DFT results

DFT-r2SCAN run on BaY4Zn5 in P4/mmm, tetragonal finished: 400–700 nm absorption cross section per volume of a sphere in water in the small-particle limit = 18 μm²/μm³, 700–1350 nm absorption cross section per volume of a sphere in water in the small-particle limit = 7.3 μm²/μm³
DFT-HSE06 run on HoLu2N3 in P-3m1, trigonal (remark: 4f levels left out) finished: calculated band-gap energy = 0.86 eV
r2SCAN+rVV10 run on C12H24Br2N6S3Zn in R3, rhombohedral finished: E_hull = 180 meV/atom, atomization energy per atom = 4.17 eV/atom, calculated density = 1.85 g/cm³
r2SCAN+U run on Ca5V3O12 in Pnma, orthorhombic finished: mean Bader effective charge Q_B of Ca = 1.63 e, mean Bader effective charge Q_B of V = 2.18 e, mean Bader effective charge Q_B of O = -1.22 e
r2SCAN+rVV10 run on Ba3In2I8 in C2/m, monoclinic finished: E_hull = 120 meV/atom, atomization energy per atom = 3.31 eV/atom, calculated density = 4.22 g/cm³, formation enthalpy with spin-orbit coupling = -1.474 eV/atom
DFT-r2SCAN run on Ba8SrAu4 in C2/m finished: 46 component of the elastic stiffness tensor in Voigt notation = 1.2 GPa
DFT-r2SCAN run on Hf5Rh4Cu in P4/mmm, tetragonal finished: spectral reflectance R(λ) at 450 nm = 29 %, spectral reflectance R(λ) at 550 nm = 45 %, spectral reflectance R(λ) at 633 nm = 61 %, spectral reflectance R(λ) at 650 nm = 63 %
r2SCAN+rVV10 run on CsNaCdSe2 in I-4m2, tetragonal finished: nearest-neighbour bond length d(Cd–Se) = 2.75 Å, nearest-neighbour bond length d(Na–Se) = 2.75 Å, nearest-neighbour bond length d(Cs–Se) = 3.83 Å
DFT-r2SCAN run on MgMnCu4Al2 in I41/amd finished: EFG tensor eigenvalue V_zz for Al = -0.49 ×10²¹ V/m², Al quadrupolar asymmetry parameter η_Q = 0.99, magnitude of e²qQ/h at the Al site = 1.75 MHz, frequency of the uppermost Al NQR line = 0.462 MHz
DFT-r2SCAN run on SrCuHgF6 in C2 finished: E_hull = 60 meV/atom, atomization energy per atom = 3.78 eV/atom, calculated density = 5.83 g/cm³, formation enthalpy with spin-orbit coupling = -2.508 eV/atom
r2SCAN+U run on Ba4CoOs2O12 in R-3m finished: magnitude of the Co spin magnetic moment with spin-orbit coupling = 2.64 μ_B, magnitude of the Os spin magnetic moment with spin-orbit coupling = 0.39 μ_B, total spin moment (SOC included) = 1.13 μB per formula unit
DFT-r2SCAN run on TmNiAl2 in Cmcm, orthorhombic finished: hyperbolic bandwidth = 0.00 eV, interband ε_2 averaged over 800–2500 nm = 27